First-principles data

At the HSEsol level, Gd2CuPtAl8Ge4 (C2/m) shows an electronic density of states near the Fermi level (within about 0.4 eV) of 0.160 states/eV per atom, a spin polarization ratio near the Fermi energy of 10.56 % and a largest local spin magnetic moment μ_spin of 7.113 μ_B. According to PBEsol, MgCu3S3Te (P3m1) has an electronic density of states near the Fermi level (within about 0.4 eV) of 0.632 states/eV per atom. According to r2SCAN, Zr3Ni4Ge4 (Immm) (+1.2% (001) biaxial strain) has an electronic density of states near the Fermi level (within about 0.4 eV) of 0.405 states/eV per atom, a strain-induced change in total energy of 4.111 meV atom⁻¹ and an average in-plane stress (tensile positive) of 3.838 GPa. At the HSE06 level, Ge3Bi2Te6 (R3m) (+1.5% [11-20] uniaxial strain) shows an electronic density of states near the Fermi level (within about 0.4 eV) of 0.160 states/eV per atom.